When La2Hf2O5Te2 (space group I4/mmm) (at 300 K) is calculated with r2SCAN+rVV10, the phonon thermal conductivity is 7.2 W/m-K, the κ_lat without phonon-isotope scattering is 7.3 W/m-K, the lattice thermal conductivity at a grain size of 100 nm is 4.6 W/m-K, the lattice thermal diffusivity αL is 4.1 mm²/s, the CV/V is 1.75 MJ/(m³ K) and the anharmonic phonon linewidth as a percentage of phonon frequency (weighted by heat capacity) is 1.6.